First-principles data

Calculations on Sc₈CuC₄ in P-1 with GAM yield a mean density of states in a window of roughly ±0.4 eV centred on EF of 0.850 states/eV per atom.
With WC, we obtain for a neutral Sn vacancy (next to 1 Ge and 3 Sn) in Sn5SiGe6 in P1 (24-atom cell) a mean density of states in a window of roughly ±0.4 eV centred on EF of 0.268 states/eV per atom.
Calculations on MnB in Cmcm with GGA-PBEsol yield a mean density of states in a window of roughly ±0.4 eV centred on EF of 0.669 states/eV per atom, a spin polarization near EF of 25.64 % and a largest local spin magnetic moment μ_spin of 1.661 μB.
With GGA-PBEsol, we obtain for Hg substituting for Al (site 4 of 4) in Al4N2PAs in R3m (1 in 16) a mean density of states in a window of roughly ±0.4 eV centred on EF of 0.111 states/eV per atom.
Calculations on an Al-for-Si substitution (Al_Si) (site 5 of 6) in Si₃GeSn₂ in P3m1 (substituted fraction x = 1/18) with LDA yield a mean density of states in a window of roughly ±0.4 eV centred on EF of 0.150 states/eV per atom.
Calculations on a neutral Co vacancy defect (v_Co) (site 2 of 5) in LaHfCo₁₀ in Pmmm (24 atoms per supercell) with GGA-PBEsol yield a mean density of states in a window of roughly ±0.4 eV centred on EF of 1.407 states/eV per atom, a spin polarization near EF of -61.49 %, a net magnetic moment of the simulation cell (spin only) of 24.66 μB and a largest local spin magnetic moment μ_spin of 1.475 μB.
With BEEF-vdW, we obtain for a neutral S vacancy defect (v_S) (site 8 of 8) in Ta₂NbWS₈ in P3m1 (48 atoms per supercell) (remark: doubtful: the cells may differ in a second way, such as a distortion that only some of them made, so their differences needn't come from the stated change) a mean density of states in a window of roughly ±0.4 eV centred on EF of 0.531 states/eV per atom.
Calculations on Zr3Cr8Al in P3m1 with r2SCAN-L yield a mean density of states in a window of roughly ±0.4 eV centred on EF of 1.020 states/eV per atom.
Calculations on a neutral Co vacancy defect (v_Co) in MnCoPt₆ in P4/mmm (32 atoms per supercell) with GGA-PBEsol (remark: not the ground state) yield a mean density of states in a window of roughly ±0.4 eV centred on EF of 1.092 states/eV per atom, a spin polarization near EF of -13.35 % and a largest local spin magnetic moment μ_spin of 3.770 μB.
Calculations on an I-for-Se substitution (I_Se) in Ba₂AuSe in Cmcm (substituted fraction x = 1/8) with vdW-DF2 yield a mean density of states in a window of roughly ±0.4 eV centred on EF of 0.637 states/eV per atom.
With HSE, we obtain for a Si-for-Ge substitution (Si_Ge) in Co₂AlGe in P4/mmm (substituted fraction x = 1/8) a mean density of states in a window of roughly ±0.4 eV centred on EF of 0.234 states/eV per atom.
Calculations on BiIn₃Te₆ in P2₁/m with LDA yield a mean density of states in a window of roughly ±0.4 eV centred on EF of 0.206 states/eV per atom.
With r²SCAN, we obtain for an In-for-Ti substitution (In_Ti) in Ti₂GaN in P6₃/mmc (6.25% In doping) a mean density of states in a window of roughly ±0.4 eV centred on EF of 0.431 states/eV per atom.
With HSE, we obtain for Ti₃Pd₅ in P4/mmm a mean density of states in a window of roughly ±0.4 eV centred on EF of 0.476 states/eV per atom.
With r2SCAN+SOC, we obtain for Ti₂Mo₂S₅Te₃ in P3m1 a mean density of states in a window of roughly ±0.4 eV centred on EF of 0.406 states/eV per atom.
With SCAN+rVV10, we obtain for a neutral Ru-on-Ti antisite defect (Ru_Ti) in K₂TiRuO₆ in Fm-3m (40 atoms per supercell) a mean density of states in a window of roughly ±0.4 eV centred on EF of 0.484 states/eV per atom.
With GGA-PBEsol, we obtain for Zr₁₃Re₂Te₁₂ in I4 (middle dopant–dopant configuration) a mean density of states in a window of roughly ±0.4 eV centred on EF of 0.563 states/eV per atom and a pair interaction energy (negative = attractive) of 0.004 eV.
Calculations on Zr₃N₂ in Immm with r2SCAN+SOC yield a mean density of states in a window of roughly ±0.4 eV centred on EF of 0.423 states/eV per atom.
With rev-vdW-DF2, we obtain for Pt₉Ge₅As in Cmcm (large pair separation) a mean density of states in a window of roughly ±0.4 eV centred on EF of 0.395 states/eV per atom.
Calculations on La₈GeTe₄S₃ in R-3m with optPBE-vdW yield a mean density of states in a window of roughly ±0.4 eV centred on EF of 0.525 states/eV per atom.
Calculations on MgTiZn₆ in P4/mmm with AM05 yield a mean density of states in a window of roughly ±0.4 eV centred on EF of 0.526 states/eV per atom.
Calculations on a neutral S-on-Te antisite defect (S_Te) (next to 3 Hf) in HfSnS₃Te in Cm (24 atoms per supercell) with r2SCAN+D3(BJ) yield a mean density of states in a window of roughly ±0.4 eV centred on EF of 0.062 states/eV per atom.
With r²SCAN, we obtain for TiW₂AlC₂ in P6₃/mmc a mean density of states in a window of roughly ±0.4 eV centred on EF of 0.416 states/eV per atom.
Calculations on P substituting for O in Ti4Cu2O in Fd-3m (1 in 4) with HSE yield a mean density of states in a window of roughly ±0.4 eV centred on EF of 0.329 states/eV per atom, a spin polarization near EF of -11.26 %, a net magnetic moment of the simulation cell (spin only) of 10.82 μB and a largest local spin magnetic moment μ_spin of 0.501 μB.
Calculations on V substituting for Nb in 2H-NbS2 in P63/mmc (1 in 8) with HSE06+D3(BJ) (remark: doubtful: the cells may be in different spin or electronic states, so their differences needn't come from the stated change) yield a mean density of states in a window of roughly ±0.4 eV centred on EF of 0.173 states/eV per atom.
Calculations on a Sb-for-Sc substitution (Sb_Sc) in ScZrS in P4/nmm (substituted fraction x = 1/8) with HISS yield a mean density of states in a window of roughly ±0.4 eV centred on EF of 0.397 states/eV per atom.
With r²SCAN, we obtain for a neutral Hf vacancy defect (v_Hf) (next to 6 C) in Hf₄BC₃ in Pm-3m (32 atoms per supercell) a mean density of states in a window of roughly ±0.4 eV centred on EF of 0.345 states/eV per atom.
With optPBE-vdW, we obtain for a Bi-for-S substitution (Bi_S) (site 1 of 4) in Nb₂MoVS₈ in Imm2 (substituted fraction x = 1/16) a mean density of states in a window of roughly ±0.4 eV centred on EF of 0.667 states/eV per atom.
With HSE, we obtain for a Li-for-Pd substitution (Li_Pd) (site 1 of 2) in Fe₅PtPd₄ in P4/mmm (25% Li doping) a mean density of states in a window of roughly ±0.4 eV centred on EF of 0.452 states/eV per atom, a spin polarization near EF of -52.06 %, a net magnetic moment of the simulation cell (spin only) of 17.65 μB and a largest local spin magnetic moment μ_spin of 3.507 μB.
Calculations on a neutral Rh vacancy defect (v_Rh) in RhPd₇ in Fm-3m (32 atoms per supercell) with HSE03 yield a mean density of states in a window of roughly ±0.4 eV centred on EF of 1.387 states/eV per atom.
With r2SCAN+SOC, we obtain for an In-for-Ti substitution (In_Ti) in h-TiAl₂ (substituted fraction x = 1/12) a mean density of states in a window of roughly ±0.4 eV centred on EF of 0.471 states/eV per atom.
Calculations on Sb substituting for Se (site 4 of 5) in HfPt3Se5Te3 in P3m1 (1 in 15) with rVV10 yield a mean density of states in a window of roughly ±0.4 eV centred on EF of 0.348 states/eV per atom.